First-principles data

* (01-12) GaF<sub>3</sub> with one additional GaF<sub>3</sub> unit, ligand transfer F* + Hhfac → hfac* + HF, which hands hfac to the added Ga atom (originally bonded to 6 F), periodic surface cell, 2.01 nm² in area: rev-vdW-DF2//r²SCAN+rVV10 (remark: not checked against measurements) energy of the deepest minimum found relative to the separated reactants -1.58 eV
* m-HfO<sub>2</sub>(-111) fluorinated to 18.3 F per nm², ligand transfer F* + AlCl2(CH3) → Cl* + AlFCl(CH3), which hands Cl to a top Hf atom (originally bonded to 5 F and 3 O), periodic surface cell, 1.31 nm² in area: r²SCAN+rVV10 (remark: not checked against measurements; the starting site has a lower form; the surface is metastable, as it has a lower form) energy of the deepest minimum found relative to the separated reactants -1.66 eV
* fivefold site of ScF<sub>3</sub>(100), ligand transfer F* + HI → I* + HF, which hands I to a top Sc atom (originally bonded to 5 F), periodic surface cell, 1.62 nm² in area: RPBE//r²SCAN+rVV10 (remark: not checked against measurements) energy of the deepest minimum found relative to the separated reactants -0.41 eV, E(separated products) − E(most strongly bound state found) 0.77 eV